Computed values

HgK₂O₂ in I4/mmm, No. 139 (carriers: holes) was studied in PBEsol, with HSE06's band energies, where its acoustic phonons' share of the holes' resistance, to the nearest 5% equals 0.0 % and its holes' density-of-states mass on HSE06's bands equals 4.46 mₑ.
Within PBEsol, with HSE06's band energies, KAgO in I4/mmm (carriers: holes) is found to have an acoustic phonons' share of the holes' resistance, to the nearest 5% of 5 % and a holes' density-of-states mass on HSE06's bands of 6.33 mₑ.
Within PBEsol, with HSE06's band energies, LuHSe in P6̄m2, No. 187 (carriers: holes) is found to have an acoustic phonons' share of the holes' resistance, to the nearest 5% of 0.0 % and a holes' density-of-states mass on HSE06's bands of 0.31 mₑ.
Within PBEsol, with HSE06's band energies, AuCl in P42/ncm (carriers: holes) is found to have an acoustic phonons' share of the holes' resistance, to the nearest 5% of 5 % and a holes' density-of-states mass on HSE06's bands of 2.33 mₑ.